DFT results

1. Zr2RuZn(110) surface (space group P4/mmm, #123), film 11.5 angstroms in thickness: HSE06 vacuum work function 4.14 eV
2. Al2B3As3Sb2(010) surface (space group Imm2, #44), film 7.5 angstroms in thickness: rev-vdW-DF2 (remark: doubtful: the cells may differ in a second way, such as a distortion that only some of them made, so their differences needn't come from the stated change) vacuum work function 4.48 eV
3. Nb2W, film with its surfaces parallel to the (001) planes, approximately 10 Å thick: vdW-DF vacuum work function 3.13 eV
4. WReS4 (space group Cm, #8), free-standing 2D crystal, N = 2 layers: MS-PBEl vacuum work function 4.15 eV
5. Sc6SeS5(010) surface (space group C2/m, #12), film 5.5 angstroms in thickness: r²SCAN vacuum work function 2.77 eV
6. Mn2B (space group Fddd), (010) surface, 5.3 Å film: PBEsol (remark: doubtful) vacuum work function 4.24 eV
7. HfCo6Zn5, film with its surfaces parallel to the (010) planes, parent-cubic {110} orientation, thickness of about 12 Å, with replacement of the outermost zinc by mercury: PBEsol vacuum work function 4.71 eV
8. AlBiO4(100) surface (space group Cmmm, #65), film 9.7 angstroms in thickness: r²SCAN vacuum work function 7.11 eV
9. YAu2(001) surface (space group I4/mmm, #139), film 4.5 angstroms in thickness: vdW-DF3-opt2 vacuum work function 4.76 eV
10. Zr4Co (space group Ibam), (010) surface, 18.9 Å film: PBEsol vacuum work function 3.55 eV
11. PuBr3 (space group Cmcm, #63), free-standing 2D crystal, N = 2 layers: rVV10+SOC (remark: doubtful) vacuum work function 5.58 eV
12. Fe2Ga2S5, free-standing 2D crystal: PBEsol vacuum work function 3.79 eV
13. ZrPdGe(001) surface (space group Pnma, #62), film 7.7 angstroms in thickness: PBEsol vacuum work function 3.78 eV
14. Fr2TaCl6(111) surface (space group Fm-3m, #225), film 6.0 angstroms in thickness: r²SCAN vacuum work function 3.09 eV
15. HfCrSi(010) surface (space group Pnma, #62), film 6.8 angstroms in thickness: optB86b-vdW vacuum work function 4.24 eV
16. Pt2Pd8Sn(001) surface (space group C2/m, #12), film 17.8 angstroms in thickness: HSE06 vacuum work function 4.94 eV
17. Au4In2Sb (space group R-3m), (10-11) surface, 12.5 Å film: PBEsol vacuum work function 4.42 eV
18. RuPdGa2, film with its surfaces parallel to the (110) planes, thickness ≈ 9 Å, In substituted for the outermost Ga: rev-vdW-DF2 vacuum work function 4.56 eV
19. BaLa2O2(101) surface (space group I4/mmm, #139), film 12.2 angstroms in thickness: HSE06 (remark: doubtful: this k-mesh is coarse for a metal) vacuum work function 2.20 eV
20. Ca4Pd2N (space group I4/mmm), (100) surface, 4.7 Å film: PBEsol vacuum work function 2.74 eV
21. YbCuSb2(101) surface (space group P4/nmm, #129), film 11.7 angstroms in thickness: HSE06 vacuum work function 4.78 eV
22. NaTaOCl4, neutral point defect Vac_{Na} in a sheet, calculated in a cell of 28 atoms: LDA (remark: doubtful) vacuum work function 7.96 eV
23. Hf3TaRh2 (space group P4/mmm), (110) surface, 9.2 Å film: optB88-vdW vacuum work function 3.78 eV
24. Ta2W3Mo2, film with its surfaces parallel to the (10-11) planes, approximately 11 Å thick, indexed in the ordered unit cell, with Al on the outermost Ta sites: r²SCAN vacuum work function 4.37 eV
25. Au8Ga3Sn2 (space group C2/m), (100) surface, 6.7 Å film: HSE06 vacuum work function 4.50 eV
26. Hf2ZrS4Se2, neutral point defect Vac_{Zr} in a sheet, calculated in a cell of 36 atoms: r²SCAN vacuum work function 6.59 eV
27. Pt3In(100) surface (space group I4/mmm, #139), film 6.1 angstroms in thickness: MS-B86bl vacuum work function 4.97 eV
28. Zr2PtGe(100) surface (space group P21/m, #11), film 10.2 angstroms in thickness: PBEsol vacuum work function 3.90 eV
29. Ni3ZnAl2(110) surface (space group P4/mmm, #123), film 4.1 angstroms in thickness: r2SCAN+rVV10 vacuum work function 4.74 eV
30. In2Sn7(10-10) surface (space group P-31m, #162), film 9.9 angstroms in thickness: PBEsol (remark: doubtful: the cells may differ in a second way, such as a distortion that only some of them made, so their differences needn't come from the stated change) vacuum work function 3.94 eV
31. TiV2C2 (space group R-3m), (11-20) surface, 8.8 Å film: PBEsol vacuum work function 3.60 eV
32. Sn2GeS2Se4, Bi substituting for Sn in a sheet, 25% Bi: PBEsol vacuum work function 5.85 eV